InTe [No. 42] was studied in PET-MAD-S 1.6 (machine-learned potential) (remark: doubtful: it includes the strain energy of another functional's geometry), where its energy of formation equals -0.49 eV per atom. Measurements on InTe (I4/mcm) find a formation enthalpy of -17.2 kcal/mol (298 K).

Within HSE06+D3(BJ), ordered PtBr₂.₅Cl₀.₅I [No. 8] is found to have an energy of formation of -0.52 eV per atom.

Within PBEsol, TaZrPb₂O₆ [No. 160] is found to have an energy of formation of -2.31 eV per atom.

Within HSE06, CuMg₂Pt₃ [No. 164] is found to have an energy of formation of -0.51 eV per atom.

Within HSE06, Nb₂MgB₆ [No. 191] is found to have an energy of formation of -0.65 eV per atom.

Within SevenNet-0 (machine-learned potential), PdMn₂Zr₃ [No. 123] is found to have an energy of formation of -0.31 eV per atom.

Within PBEsol, Ti₄C₂SbAs [No. 187] is found to have an energy of formation of -0.89 eV per atom.

Within SCAN, SrBa₂Te₃ [No. 164] (remark: doubtful: it includes the strain energy of another functional's geometry) is found to have an energy of formation of -2.00 eV per atom.

SrSe₃ [No. 113] was studied in r2SCAN, where its energy of formation equals -1.14 eV per atom.

Within HSE06, cubic AlP (remark: doubtful: it includes the strain energy of another functional's geometry) is found to have an energy of formation of -0.74 eV per atom. Experiment gives it a formation enthalpy of -39.8 kcal/mol, or -0.863 eV/atom (298 K).

Hg₂Rh₃Sb [No. 164] was studied in HSE06, where its energy of formation equals -0.23 eV per atom.

ordered ScGa₀.₅Al₁.₅ [No. 166] was studied in BEEF-vdW, where its energy of formation equals -0.50 eV per atom.

Al6SbAs5 [Cm] was studied in AM05 (remark: doubtful: it includes the strain energy of another functional's geometry), where its energy of formation equals -0.10 eV per atom.

Ni₂Ta [No. 191] was studied in HSE06, where its energy of formation equals -0.06 eV per atom.

Within optB88-vdW, Y₂In₃SbTe₆ [No. 8] (remark: doubtful: it includes the strain energy of another functional's geometry) is found to have an energy of formation of -0.72 eV per atom.

Ni3Ga2Ge [P-3m1] was studied in PBEsol, where its energy of formation equals -0.33 eV per atom.

Within r2SCAN, CdCu₂SiSe₂Te₂ [No. 42] is found to have an energy of formation of -0.33 eV per atom.

CdGePAs [No. 24] was studied in LAK (remark: doubtful: it includes the strain energy of another functional's geometry), where its energy of formation equals -0.17 eV per atom.

Within MACE-MPA-0 (machine-learned potential), GaPtTi [No. 194] is found to have an energy of formation of -0.84 eV per atom.

Within optB86b-vdW, PtRhHfSi [No. 119] is found to have an energy of formation of -0.81 eV per atom.

Within LDA, NiPtH6 [R-3] (remark: doubtful: it includes the strain energy of another functional's geometry) is found to have an energy of formation of -0.03 eV per atom.

Within MS-B86bl, Co₂MnGd₂ [No. 71] (remark: doubtful: it includes the strain energy of another functional's geometry) is found to have an energy of formation of -0.08 eV per atom.

Within MACE-MPA-0 (machine-learned potential), ordered CdS₀.₆Se₀.₂Te₀.₂ [No. 160] is found to have an energy of formation of -0.59 eV per atom.

Ba₂GeTe₄ [No. 11] was studied in HSE06, where its energy of formation equals -1.21 eV per atom.

Within WC, MoW₂Nb₂C₅ [No. 156] (remark: doubtful: it includes the strain energy of another functional's geometry) is found to have an energy of formation of -0.22 eV per atom.

Within r2SCAN, Zn₃BeSeS₃ [No. 25] is found to have an energy of formation of -0.99 eV per atom.

Within HSE06, CaLi₄N₂ [No. 166] (remark: doubtful: it includes the strain energy of another functional's geometry) is found to have an energy of formation of -0.22 eV per atom.

KBiSTe [R3m] was studied in PBEsol, where its energy of formation equals -0.71 eV per atom.

GaFe₅ [No. 12] was studied in PBEsol, where its energy of formation equals -0.09 eV per atom.

Within r2SCAN, MgTi₃Zr₃Se₂ [No. 189] is found to have an energy of formation of -0.59 eV per atom.

In2GaAlSb4 [I-4] was studied in r2SCAN, where its energy of formation equals -0.24 eV per atom.

Within r2SCAN, HfCdAs₂ [No. 166] is found to have an energy of formation of -0.56 eV per atom.